Computed values

According to HSE06 hybrid DFT, the F<sub>O</sub> defect in SrZnO<sub>2</sub> (P3<sub>1</sub>21) (1 out of 18) has a substitution energy of 0.53 eV.
According to HSE06 hybrid DFT, NbPtB (Cmcm) has a density of states within about 0.4 eV of the Fermi level of 0.296 states/eV per atom.
According to SevenNet-l3i5 (machine-learned potential), the H<sub>i</sub><sup>0</sup> defect in Sc<sub>5</sub>Ir<sub>3</sub> (P6<sub>3</sub>/mcm) (32-site supercell, μ_Ir at the Ir-rich limit) has a formation energy of -0.51 eV.
At the PET-OMAD-S (machine-learned potential) level, Sn<sub>6</sub>Se<sub>2</sub>S<sub>3</sub> (C2) (remark: doubtful: the cell and its end members may not have kept one structure) shows an energy of mixing from Sn6S5 and Sn6Se5 in the C2/m structure of 7.224 meV/atom.
According to r2SCAN meta-GGA, Na<sub>5</sub>AgAs<sub>2</sub>S<sub>8</sub> (Pm) (remark: doubtful) has a hole mass (harmonic mean over directions) of 2.988 m_e.
At the PBEsol+DMFT level, the v<sub>Co</sub><sup>0</sup> defect (site 1 of 3) in VCo<sub>7</sub> (P-6m2) (periodic cell with 24 atoms) shows a largest lasting moment of a d shell in the paramagnet of 0.558 μB and a largest instantaneous moment of a d shell of 1.894 μB.
According to r2SCAN meta-GGA, the (10-10) surface of MnCu<sub>4</sub>In (P6<sub>3</sub>mc) (8.4 Å thick layer) has a calculated band gap of 0.00 eV.
According to MS-B86bl, the (100) surface of FePt2Ni (I-4m2) (9.3 Å film) has a magnetic moment of 1.20 μB/atom.